Simulation summary

formula & symmetry & case & method & result \\
\hline
tetragonal ordered AlP$_{0.5}$As$_{0.5}$ & P$\bar{4}$m2 & - & DFT (PBE) & lowest optical phonon at the zone centre (negative if imaginary) 87.38 cm⁻¹; mean electronic relative permittivity 8.830 \\
Fe2PdPt3Ni2 & Cmmm & - & EAM (force field) & lowest optical phonon at the zone centre (negative if imaginary) 56.41 cm⁻¹ \\
Y2PtZn & P4/mmm & +0.5% biaxial strain in the (001) plane & DFT (PBEsol) & lowest optical phonon at the zone centre (negative if imaginary) 84.26 cm⁻¹ \\
ordered GaTe$_{0.5}$Se$_{0.5}$ & - & nanosheet, +2% biaxial strain in its plane & revPBE & lowest optical phonon at the zone centre (negative if imaginary) 44.70 cm⁻¹ \\
tetragonal LaYAl$_{2}$O$_{6}$ & P4/mmm & - & DFT (PBEsol) & lowest optical phonon at the zone centre (negative if imaginary) -78.99 cm⁻¹ \\
tetragonal Sr$_{2}$ZrTiO$_{6}$ & P4/mmm & - & rigid-ion Morse (force field) & lowest optical phonon at the zone centre (negative if imaginary) 93.24 cm⁻¹ \\
trigonal ordered In$_{0.75}$Ga$_{0.25}$N & P3m1 & on the lattice of In3ScN4 & DFT-LDA & lowest optical phonon at the zone centre (negative if imaginary) 68.11 cm⁻¹ \\
cuprite-type Ag$_{2}$O & - & - & DFT (PBE) & lowest optical phonon at the zone centre (negative if imaginary) 44.65 cm⁻¹ \\
RuPt & P4/mmm & +1.6% biaxial strain in the (001) plane & WC & lowest optical phonon at the zone centre (negative if imaginary) 161.1 cm⁻¹ \\
ZrCoBi & F-43m & - & DFT-LDA & lowest optical phonon at the zone centre (negative if imaginary) 184.0 cm⁻¹ \\
In2NP & P3m1 & - & PET-MAD-S 1.6 (machine-learned potential) & lowest optical phonon at the zone centre (negative if imaginary) 68.56 cm⁻¹ \\
wurtzite SiGe & P63mc & +2% uniaxial strain along [1-100] & DFT (PBE) & lowest optical phonon at the zone centre (negative if imaginary) 67.00 cm⁻¹ \\
Li3N & P6/mmm & - & SevenNet-0 (machine-learned potential) & lowest optical phonon at the zone centre (negative if imaginary) -133.6 cm⁻¹ \\
CdHgSTe & P3m1 & -0.8% biaxial strain in the (0001) plane & DFT (PBEsol) & lowest optical phonon at the zone centre (negative if imaginary) 20.48 cm⁻¹ \\
galena (PbS) & Fm$\bar{3}$m & +1.2% shear strain between [001] and [110] & optB86b-vdW & lowest optical phonon at the zone centre (negative if imaginary) 79.25 cm⁻¹ \\
trigonal PbSiCSn & P3m1 & - & PET-MAD-S 1.6 (machine-learned potential) & lowest optical phonon at the zone centre (negative if imaginary) 19.50 cm⁻¹ \\